{"compound": "missing O atom with N added, near the boundary of amorphous La2O3 on amorphous SiO2", "system": "1.8 Å into the a-La2O3 from interface 1", "method": "HISS", "remark": "one site in one model; the defect moves or rebonds away from this site; a lower structure may be missing; the passivant doesn't stay bonded at the defect; includes a wider rearrangement of the stack; an unsure charge correction; its depth differs with its charge; not checked against measurements", "reaction energy of passivation with N2 as the atomic reservoir, E_F at midgap of amorphous La2O3 (negative if exothermic) [eV]": 2.19, "ΔE of the reaction defect + NH3 → passivated defect + 3/2 H2 at E_F = midgap of amorphous La2O3 (ΔE < 0 exothermic) [eV]": 3.41}